Calculated properties

According to r²SCAN with HSE06's shift, non-crystalline S49Ge30Sb21 (remark: a learned potential made the glass) has an optical constant n at 1550 nm of 3.148.
According to r²SCAN with HSE06's shift, non-crystalline S48Ge30Se22 (remark: a learned potential made the glass) has an optical constant n at 1550 nm of 2.164.